Simulation summary

Calculations on the (100) surface of Hf2ON2 (I4/mmm) (ending in Hf2ON2 over Hf2ON2) with r2SCAN yield a tensile surface stress averaged over directions of 1.9 N/m. With r2SCAN, we obtain for the Zr$_{2}$Te (100) surface (Pnma) (outermost layer Te, subsurface Zr and Zr) a tensile surface stress averaged over directions of 0.4 N/m. Calculations on the TiGe (100) surface (Pnma) (outermost layer Ti, subsurface Ge) with r2SCAN yield a tensile surface stress averaged over directions of -1.0 N/m. Calculations on the NiSc$_{3}$C$_{4}$ (112) surface (Immm) (outermost layer C, subsurface Sc) with r2SCAN yield a tensile surface stress averaged over directions of 0.8 N/m. With r2SCAN, we obtain for the (001) surface of FeB-type YCu (Pnma) (ending in YCu over YCu) a tensile surface stress averaged over directions of 1.0 N/m. Calculations on the (11-20) surface of wurtzite ZnTe (P63mc) (ending in ZnTe over ZnTe) with r2SCAN+rVV10 yield a tensile surface stress averaged over directions of 0.3 N/m. Calculations on the L10 PtNi (001) surface (P4/mmm) (outermost layer half a plane of Ni, subsurface Pt) with r2SCAN yield a tensile surface stress averaged over directions of 1.2 N/m. With r2SCAN+rVV10, we obtain for the (100) facet of copper(I) dicyanamide (CuC$_{2}$N$_{3}$) (Cmcm) (outermost layer CuC$_{2}$N$_{3}$, subsurface CuC$_{2}$N$_{3}$) a tensile surface stress averaged over directions of 0.0 N/m. With r2SCAN, we obtain for the Rh$_{2}$LaSi$_{2}$ (103) surface (I4/mmm) (outermost layer Rh, subsurface Si) a tensile surface stress averaged over directions of 0.1 N/m. Calculations on the ordered Hf$_{0.25}$Zr$_{0.75}$N (01$\bar{1}$8) surface (R$\bar{3}$m) (outermost layer HfZr$_{3}$N$_{4}$, subsurface HfZr$_{3}$N$_{4}$) with r2SCAN yield a tensile surface stress averaged over directions of 4.1 N/m. With r2SCAN, we obtain for the Al$_{2}$Tb$_{3}$ (101) surface (P4$_{2}$/mnm) (outermost layer Tb, subsurface Al) a tensile surface stress averaged over directions of 1.0 N/m. Calculations on the InRhHfMg (100) surface (P4mm) (outermost layer half a plane of RhIn, subsurface MgHf) with r2SCAN yield a tensile surface stress averaged over directions of 0.3 N/m. Calculations on the InEu$_{2}$ (101) surface (Pnma) (outermost layer Eu, subsurface In and 2 Eu) with r2SCAN yield a tensile surface stress averaged over directions of 0.2 N/m. With r2SCAN, we obtain for the Zn$_{12}$Y (110) surface (I4/mmm) (outermost layer half a plane of Zn, subsurface 2 Zn and 2 Zn) a tensile surface stress averaged over directions of 2.0 N/m. Calculations on the Sc$_{5}$Si$_{2}$Te (110) surface (I4/mcm) (outermost layer half a plane of Sc$_{2}$Te$_{2}$, subsurface 2 Sc) with r2SCAN yield a tensile surface stress averaged over directions of 1.3 N/m. With r2SCAN, we obtain for the Ga$_{3}$Co$_{2}$ (01$\bar{1}$1) surface (P$\bar{3}$m1) (outermost layer Ga, subsurface Co) a tensile surface stress averaged over directions of 0.5 N/m.